Computed values

r2SCAN meta-GGA predicts that an In atom (bonded to 5 O; 3.68 Å from the defect) at interstitial H (charge +1; as a hydroxyl; nearest metals Ga at 2.3 Å, Zn at 2.5 Å, Zn at 2.5 Å, In at 2.6 Å and Zn at 2.7 Å) in amorphous InGaZnO4 (remark: not checked against measurements; a learned potential made the glass; without the cell's charged background, about 0.2 eV higher per unit of positive charge; with the core hole its sign may differ) has an initial-state In 1s binding-energy shift (relative to its element's mean in the defect-free film) of 0.39 eV and an initial-state In 1s binding-energy shift (relative to the same atom without the defect) of 0.12 eV.